Computed values

PBE predicts that trigonal HgCd₃S₃Se (space group P3m1) has a theoretical largest gap near E_F of 0.330 eV and a theoretical gap between the highest occupied and lowest unoccupied levels of 0.330 eV.
When Zn0.6Mg0.4O (alloy, wurtzite, P63mc) is measured, the optical gap is 4.35 eV (film, 298 K, direct-gap plot, excitonic edge, barrier layer, optical transmittance). HSE06@PBE predicts that Cd_Zn (site 2 of 3) in rhombohedral Zn₃Mg₂O₅ (space group R3m) (1/9 substitution) has a theoretical largest gap near E_F of 2.654 eV and a theoretical gap between the highest occupied and lowest unoccupied levels of 2.654 eV.
PBEsol0 gives monoclinic BeI₂ (space group C2/c) a theoretical largest gap near E_F of 5.399 eV and a theoretical gap between the highest occupied and lowest unoccupied levels of 5.399 eV.
HSEsol gives S_Sn⁰ (site 2 of 2) in trigonal Sn₂TiHfS₈ (space group P3m1) (36-site supercell) a theoretical largest gap near E_F of 1.131 eV and a theoretical gap between the highest occupied and lowest unoccupied levels of 1.131 eV.
r²SCAN+D4 predicts that tetragonal GaAlAg₂S₄ (space group I4̄) has a theoretical largest gap near E_F of 2.027 eV and a theoretical gap between the highest occupied and lowest unoccupied levels of 2.027 eV.
In experiments on TiHfO4 (orthorhombic, Pbcn), the optical gap is 3.42 eV (film, as deposited, indirect allowed transition, XPS Hf:Ti 0.48:0.52, optical absorption). HSE06 predicts that Ti_Hf⁰ in monoclinic TiHfO₄ (space group Pc) (24-site supercell) has a theoretical largest gap near E_F of 4.325 eV and a theoretical gap between the highest occupied and lowest unoccupied levels of 4.325 eV.
PBEsol predicts that V_Na⁰ in tetragonal ZnNaAs (space group P4/nmm) (24-site supercell) has a theoretical largest gap near E_F of 0.512 eV and a theoretical gap between the highest occupied and lowest unoccupied levels of 0.000 eV.
In experiments on AlN (P63mc), the band gap is 6.0 eV (direct). HSE06@PBE gives wurtzite AlN (space group P6₃mc) a theoretical largest gap near E_F of 5.538 eV and a theoretical gap between the highest occupied and lowest unoccupied levels of 5.538 eV.
PBEsol predicts that Mg_Li in rhombohedral Li₂PNO₆ (space group R32) (1/8 substitution) has a theoretical largest gap near E_F of 2.571 eV and a theoretical gap between the highest occupied and lowest unoccupied levels of 0.000 eV.
HSE06@PBE gives Se_S (site 3 of 6) in trigonal HgCd₂S₃ (space group P3m1) (1/18 substitution) a theoretical largest gap near E_F of 1.144 eV and a theoretical gap between the highest occupied and lowest unoccupied levels of 1.144 eV.
HSE06 predicts that monoclinic Al₄GaAs₅ (space group Cm) has a theoretical largest gap near E_F of 1.975 eV and a theoretical gap between the highest occupied and lowest unoccupied levels of 1.975 eV.
HSE06@PBE predicts that alpha-Ge₃N₄ has a theoretical largest gap near E_F of 3.512 eV and a theoretical gap between the highest occupied and lowest unoccupied levels of 3.512 eV.
PBEsol predicts that trigonal W₂Se₃Te (space group P3m1) has a theoretical largest gap near E_F of 0.840 eV and a theoretical gap between the highest occupied and lowest unoccupied levels of 0.840 eV.
HSE06@PBE predicts that orthorhombic LiSiNO (space group Pca2₁) has a theoretical largest gap near E_F of 6.856 eV and a theoretical gap between the highest occupied and lowest unoccupied levels of 6.856 eV.
optB88-vdW gives V_Ga⁰ (next to 2 As and 2 P) in orthorhombic Al₂Ga₃P₄As (space group Imm2) (30-site supercell) a theoretical largest gap near E_F of 1.128 eV and a theoretical gap between the highest occupied and lowest unoccupied levels of 0.000 eV.
r²SCAN+D3(BJ) gives Si_Al (site 2 of 2) in trigonal Al₂Ga₆TeSe₇ (space group P3m1) (16.7% Si doping) (remark: doubtful: the moment doesn't fit the electron count, so bands are partly filled on this k-mesh) a theoretical largest gap near E_F of 0.333 eV and a theoretical gap between the highest occupied and lowest unoccupied levels of 0.000 eV.